PET-OMat-S (machine-learned potential) run on S2Ti [P6_3/mmc, hexagonal] (remark: doubtful: it includes the strain energy of another functional's geometry) finished: formation enthalpy = -1.14 eV per atom; vs experiment: S2Ti (hexagonal, P-3m1): formation enthalpy = -407.1 kJ/mol (298 K)